Calculated properties

compound & symmetry & method & mean atomic volume [Å^3/atom] \\
\hline
Au$_{2}$CrO$_{2}$ & P$\bar{3}$m1, #164 & HSE06 hybrid DFT & 13 \\